## Si(100)-(2×1), with one H on each dimer atom, Cl atom (bonded to In; one of 3 alike) of intact adsorbed InCl3, coverage 0.85 per nm²
r²SCAN ΔSCF on r²SCAN+rVV10 geometries results
remark: not checked against measurements; at best metastable, as a reacted form is lower
ΔBE(Cl 2p3/2) vs. Cl bonded to In in InCl3(g): -2.37 eV
ΔBE_initial(Cl 2p3/2) vs. Cl bonded to In in InCl3(g): -0.78 eV
Cl 2p3/2 BE shift due to final-state effects, referenced to Cl bound to In in InCl3 vapor: -1.59 eV